Simulation summary

Formula & Space group & Functional & Result \\
\hline
Cs2InNbS4 & I-42m & r²SCAN+rVV10 & volume 32.3 Å³/atom \\
PbAlF$_{5}$ & P4, #75 & r2SCAN & formation energy -3.28 eV/atom \\